crystal, system, theory, remark, adsorption energy penalty vs. the clean surface (positive = weaker binding) [eV]
H2 adsorbed on Rh(111) precovered with 13.9 H per nm², 1.01 nm² cell, r2SCAN+rVV10//rev-vdW-DF2, the same calculation in rev-vdW-DF2 missed its lab check on clean surfaces; it may split as it lands; the slab's lower magnetic state isn't used, 0.27
Co(CH₂CHCH₂)(CO)₃ on Al/Co-terminated CoAl(110) with 6.3 preadsorbed CH₃ per nm², supercell area of 1.6 nm², optB88-vdW//rev-vdW-DF2, the same calculation in rev-vdW-DF2 missed its lab check on clean surfaces; the program warned about an electronic state; it binds differently on the clean surface, -0.06
Mo(N(CH3)2)4 adsorbed on Mo(110) precovered with 9.1 NH per nm², supercell area of 1.75 nm², rev-vdW-DF2, "this method missed its lab check on clean surfaces; the layer rearranges into a higher form than its reference, and a lower one may exist; an adsorbed state may be short-lived", 2.74
Cu(hfac)(vtms) adsorbed on Al-terminated θ-CuAl2(001) precovered with 21.9 Cu per nm², "1.83 nm² cell, hfac: hexafluoroacetylacetonate, vtms: vinyltrimethylsilane, SiC5H12", optB88-vdW//rev-vdW-DF2, the same calculation in rev-vdW-DF2 missed its lab check on clean surfaces; the surface itself rearranges; the layer rearranges into a lower form than its reference; it may split as it lands; the layer is metastable; it binds differently on the clean surface, 1.35
Ru(CO)₃ adsorbed on Ru(0001) with an O precoverage of 12.6 nm⁻², supercell area of 1.59 nm², rev-vdW-DF2, this method missed its lab check on clean surfaces; the clean surface's cell may differ in width; it binds differently on the clean surface, 1.79
"Si₂H₆ adsorbed on the Mo-precovered (19.4 nm⁻²), Si-terminated (112) surface of tetragonal MoSi₂", supercell area of 1.24 nm², r2SCAN+rVV10//rev-vdW-DF2, the same calculation in rev-vdW-DF2 missed its lab check on clean surfaces; the surface itself rearranges; the layer rearranges into a lower form than its reference; an adsorbed state may be short-lived; it may split as it lands; it binds differently on the clean surface, -3.19
atomic O adsorbed on Ir(111) precovered with 1.2 (MeCp) per nm², supercell area of 1.61 nm², optB88-vdW//rev-vdW-DF2, the same calculation in rev-vdW-DF2 missed its lab check on clean surfaces; the clean surface's cell may differ in width, -0.01
atomic Cl adsorbed on Si-terminated CoSi2(111) precovered with 2.0 Co(Cp) per nm², supercell area of 1.49 nm², optB88-vdW//rev-vdW-DF2, the same calculation in rev-vdW-DF2 missed its lab check on clean surfaces; the clean surface's cell may differ in width, -0.55
atomic Cl adsorbate on the Si termination of Mo₃Si(110) after preadsorption of C₆H₆ to a surface density of 3.0 per nm², supercell area of 2.03 nm², optB88-vdW//rev-vdW-DF2, the same calculation in rev-vdW-DF2 missed its lab check on clean surfaces; the clean surface's cell may differ in width, -0.20
SiH2Cl2 adsorbed on Ni-terminated δ-Ni2Si(100) (axes b < a < c) precovered with 2.9 CH2CHCH2 per nm², supercell area of 1.05 nm², rev-vdW-DF2, "this method missed its lab check on clean surfaces; the layer rearranges into a higher form than its reference, and a lower one may exist; it may split as it lands", 0.56
SiH₄ surface species on the mixed Ni–Si termination of NiSi(111) with cyclopentadienyl (Cp) preadsorbed at an areal density of 1.9 nm⁻², supercell area of 1.54 nm², rev-vdW-DF2, this method missed its lab check on clean surfaces; the clean surface's cell may differ in width, 0.01
Co(CH3NC(CH3)NCH2) adsorbed on Co/Si-terminated CoSi(100) precovered with 6.8 SiCl per nm², 1.17 nm² cell, RPBE//rev-vdW-DF2, the same calculation in rev-vdW-DF2 missed its lab check on clean surfaces; the layer has a lower arrangement that the search missed; it binds differently on the clean surface, 1.16
"Si₂H₆ on the Si-terminated TiSi₂(111) slab (Strukturbericht C54, initial Cl adatom density 10.3 per nm²)", supercell area of 1.36 nm², rev-vdW-DF2, this method missed its lab check on clean surfaces; the surface itself rearranges; the layer rearranges into a lower form than its reference; an adsorbed state may be short-lived; it may split as it lands; the layer has a lower arrangement that the search missed; may include a further rebuilding of the surface; it binds differently on the clean surface, 0.28
Cp adsorbed on Al/Ni-terminated NiAl(110) precovered with 0.6 Ni(Cp) per nm², supercell area of 1.64 nm², RPBE//rev-vdW-DF2, the same calculation in rev-vdW-DF2 missed its lab check on clean surfaces; the clean surface's cell may differ in width, 0.15
CH3 adsorbed on Si-terminated IrSi(011) (axes b < a < c) precovered with 3.2 (Cp) per nm², 1.57 nm² cell, rev-vdW-DF2, this method missed its lab check on clean surfaces; the clean surface's cell may differ in width, 0.54
Si₃H₈/Si-terminated TaSi₂(10-12) with an I precoverage of 6.5 nm⁻², supercell area of 1.53 nm², rev-vdW-DF2, this method missed its lab check on clean surfaces; the surface itself rearranges; an adsorbed state may be short-lived; it may split as it lands; the search may have missed a lower arrangement of the layer; it binds differently on the clean surface, 0.68